Calculated properties

At the DFT-PBEsol level, YSc2InN4 in I4/mmm, #139 (+4.5% shear, axes [110] and [001]) shows a lowest zone-center optical phonon frequency (negative if imaginary) of 108.2 cm-1.
According to DFT-PBE, KMgAs in P4/nmm, #129 ((100) biaxial strain, ε = +1.5%) has a lowest zone-center optical phonon frequency (negative if imaginary) of 94.45 cm-1.
At the PET-MAD-S 1.6 (machine-learned potential) level, Pd2SeTe in P-6m2, #187 ((0001) biaxial strain, ε = -2%) shows a lowest zone-center optical phonon frequency (negative if imaginary) of 82.55 cm-1.
At the DFT-r2SCAN level, BeSc2P2Se in P-6m2 shows a lowest zone-center optical phonon frequency (negative if imaginary) of 51.48 cm-1.
At the SevenNet-l3i5 (machine-learned potential) level, MoZr2N3 in P-3m1, #164 shows a lowest zone-center optical phonon frequency (negative if imaginary) of -194.3 cm-1.
At the MACE-MPA-0 (machine-learned potential) level, Ta4Mo2RuCo in R-3m, #166 shows a lowest zone-center optical phonon frequency (negative if imaginary) of 111.0 cm-1.
According to DFT-PBEsol, B2 ruthenium aluminide ((001) biaxial strain, ε = -1%) has a lowest zone-center optical phonon frequency (negative if imaginary) of 327.1 cm-1.
At the GFN1-xTB (tight binding) level, GeSi2 in I-4m2, #119 ((001) biaxial strain, ε = -1%) shows a lowest zone-center optical phonon frequency (negative if imaginary) of 80.62 cm-1.
According to DFT-PBEsol, potassium magnesium hydride (KMgH3) in Pm-3m, #221 (biaxially strained by +1.5% in the (001) plane, cell otherwise fixed) has a lowest zone-center optical phonon frequency (negative if imaginary) of 180.6 cm-1.
According to GFN1-xTB (tight binding), indium phosphide (InP) (-1.5% strain along the [110] axis, no transverse cell relaxation) has a lowest zone-center optical phonon frequency (negative if imaginary) of 340.3 cm-1.
At the MACE-MPA-0 (machine-learned potential) level, MoCoSi2 in P4/mmm, #123 shows a lowest zone-center optical phonon frequency (negative if imaginary) of 98.42 cm-1.
According to DFT-PBE, α-NaOH in Cmcm (-4.5% uniaxial strain along [010]) has a lowest zone-center optical phonon frequency (negative if imaginary) of -318.5 cm-1.
According to SevenNet-l3i5 (machine-learned potential), Sn4S7Te in R3m, #160 has a lowest zone-center optical phonon frequency (negative if imaginary) of 46.55 cm-1.
At the rigid-ion Morse (force field) level, SnGe2SiO8 in C2/m, #12 shows a lowest zone-center optical phonon frequency (negative if imaginary) of 144.0 cm-1.
According to rev-vdW-DF2, kappa-Co3AlC in Pm-3m has a lowest zone-center optical phonon frequency (negative if imaginary) of 178.3 cm-1.
According to PET-OMAD-S+D3(BJ) (machine-learned potential), ScB4Al3N8 in Pm, #6 has a lowest zone-center optical phonon frequency (negative if imaginary) of 157.5 cm-1.
According to MACE-MPA-0+D3(BJ) (machine-learned potential), RbK5Br6 in C2/m, #12 has a lowest zone-center optical phonon frequency (negative if imaginary) of 52.39 cm-1.
At the DFT-PBE level, zinc-blende ZnS in F-43m (+1% biaxial strain in the (001) plane) shows a lowest zone-center optical phonon frequency (negative if imaginary) of 257.7 cm-1.
According to DFT-r2SCAN, cubic SrHfO3 in Pm-3m has a lowest zone-center optical phonon frequency (negative if imaginary) of 33.74 cm-1.
According to GFN1-xTB (tight binding), wurtzite aluminum phosphide in P63mc, #186 (biaxially strained by -3.6% in the (11-20) plane, cell otherwise fixed) has a lowest zone-center optical phonon frequency (negative if imaginary) of 79.75 cm-1.
According to DFT-PBE, SiAs2O7 in P63/m, #176 (in the unit cell of SiP2O7) has a lowest zone-center optical phonon frequency (negative if imaginary) of -108.9 cm-1, an average high-frequency dielectric constant of 3.272, a long-wavelength refractive index n∞ averaged over polarisation directions of 1.809 and a double refraction (ne − no) of -0.097.
According to GFN1-xTB (tight binding), PbSi7C8 in P3m1, #156 has a lowest zone-center optical phonon frequency (negative if imaginary) of 59.94 cm-1.
At the DFT-PBEsol level, aluminum antimonide (AlSb) ((111) biaxial strain, ε = -1.2%) shows a lowest zone-center optical phonon frequency (negative if imaginary) of 316.2 cm-1, an average high-frequency dielectric constant of 11.86 and a long-wavelength refractive index n∞ averaged over polarisation directions of 3.443. In experiments on unstrained AlSb (F-43m), the electronic permittivity is 10.24 (300 K). In experiments on unstrained AlSb (zincblende, F-43m), the refractive index is 3.4 (300 K).
According to SevenNet-l3i5 (machine-learned potential), WC-type niobium nitride ((11-20) biaxial strain, ε = -0.75%) has a lowest zone-center optical phonon frequency (negative if imaginary) of 441.0 cm-1.